[GFN1-xTB (tight binding)] trigonal Al₄P₃Sb (space group P3m1): lowest optical phonon at the zone centre (negative if imaginary) = 23.16 cm⁻¹
[DFT (PBEsol)] TaMoN (space group P4/nmm): lowest optical phonon at the zone centre (negative if imaginary) = 112.1 cm⁻¹
[HSE06 hybrid DFT] tetragonal TaAg₂Cu₃ (space group P4mm): lowest optical phonon at the zone centre (negative if imaginary) = 69.85 cm⁻¹
[HSE06 hybrid DFT] WRuCoIr (space group Pmmm): lowest optical phonon at the zone centre (negative if imaginary) = 93.09 cm⁻¹
[EAM (force field)] CoPdNi4 (space group P3m1), +1.2% uniaxial strain along [11-20]: lowest optical phonon at the zone centre (negative if imaginary) = 57.14 cm⁻¹
[DFT (PBEsol)] orthorhombic TaV₃CN (space group Imm2): lowest optical phonon at the zone centre (negative if imaginary) = 138.0 cm⁻¹
[MACE-MPA-0 (machine-learned potential)] cubic Hf₃TaAs (space group Pm3̄m): lowest optical phonon at the zone centre (negative if imaginary) = -99.15 cm⁻¹
[BEEF-vdW] α′-Ag₃In: lowest optical phonon at the zone centre (negative if imaginary) = 83.13 cm⁻¹